Calculated properties

monoclinic Cu$_{2}$AgTeS (space group P2$_{1}$/m) / DFT-HSE06 / calculated band gap including spin-orbit coupling: 0.00 eV
monoclinic BiSc$_{6}$Sb$_{2}$As$_{3}$ (space group C2/m) / DFT-r2SCAN / calculated band gap including spin-orbit coupling: 0.00 eV
monoclinic TaZnSr$_{2}$O$_{6}$ (space group P2$_{1}$/c) / DFT-r2SCAN / calculated band gap including spin-orbit coupling: 0.00 eV
rhombohedral Sn$_{2}$Co$_{3}$Hf$_{2}$ (space group R3m) / DFT-r2SCAN / calculated band gap including spin-orbit coupling: 0.00 eV
cubic Ra$_{2}$CmRuO$_{6}$ (space group Fm$\bar{3}$m) / DFT-r2SCAN / calculated band gap including spin-orbit coupling: 0.14 eV
orthorhombic Ir$_{5}$Ru$_{3}$ (space group Cmmm) / DFT-r2SCAN / calculated band gap including spin-orbit coupling: 0.00 eV
hexagonal InPt$_{2}$Sb (space group P$\bar{6}$m2) / DFT-HSE06 / calculated band gap including spin-orbit coupling: 0.00 eV
rhombohedral MnBi$_{2}$Cs$_{4}$Cl$_{12}$ (space group R$\bar{3}$m) / DFT-HSE06 / calculated band gap including spin-orbit coupling: 3.15 eV